DFT results

## trigonal Al₂Ga₂N₃P in P3m1, #156, (112̄0) surface plane, slab thickness = 8.3 Å
PBE results
specific surface energy: 0.75 J/m2

## FeB-type NiY, (001) surface plane, slab thickness = 8.1 Å
PBEsol results
specific surface energy: 1.46 J/m2

## trigonal In₃Ni₂ in P3̄m1, #164, (0001) surface plane, slab thickness = 5.3 Å
PBEsol results
specific surface energy: 1.13 J/m2

## monoclinic Al₂NiPt in P2₁, #4, (100) surface plane, slab thickness = 9.5 Å
PET-OMat-S (machine-learned potential) results
specific surface energy: 1.55 J/m2

## tetragonal AgPdRb₂F₆ in I4/mmm, #139, (100) surface plane, slab thickness = 12.2 Å
PET-MAD-S 1.6 (machine-learned potential) results
specific surface energy: 0.45 J/m2

## rhombohedral Cs₂BrCl in R3̄m, #166, (112̄0) surface plane, slab thickness = 7.5 Å
PBEsol results
specific surface energy: 0.20 J/m2

## monoclinic Al₄GaAs₅ in Cm, #8, (010) surface plane, slab thickness = 6.0 Å
PBE results
remark: doubtful: it includes the strain energy of another functional's geometry
specific surface energy: 0.73 J/m2

## tetragonal AlGaN₂ in P4/mmm, #123, (110) surface plane, slab thickness = 10.4 Å
rSCAN results
remark: doubtful: it includes the strain energy of another functional's geometry
specific surface energy: 1.26 J/m2

## β-gallia, (100) surface plane, slab thickness = 17.9 Å
r2SCAN results
remark: doubtful: it includes the strain energy of another functional's geometry
specific surface energy: 0.68 J/m2

## rhombohedral CSi₃ in R3m, #160, (112̄0) surface plane, slab thickness = 5.0 Å
PET-OMAD-S (machine-learned potential) results
specific surface energy: 1.18 J/m2

## L10 PtNi in P4/mmm, #123, (101) surface plane, slab thickness = 4.3 Å
r2SCAN results
remark: doubtful: it includes the strain energy of another functional's geometry
specific surface energy: 1.87 J/m2

## rock-salt gallium mononitride, (001) surface plane, slab thickness = 6.4 Å
revPBE+D3(BJ) results
specific surface energy: 1.59 J/m2